Simulation summary

Ra2VNbO6 in Fm-3m, neutral vacant O site (Va_{O}), 30-atom cell | PBEsol (remark: not the ground state) | average outward breathing displacement of the defect's nearest neighbours: 0.092 angstrom | maximum host-atom displacement Δr_max: 0.141 angstrom
AgP2BiS6 in P-1, S-site As (As_{S}) (site 2 of 6), 1 in 24 | TM (remark: doubtful: it includes the strain energy of another functional's geometry) | energy of substitution: 1.58 eV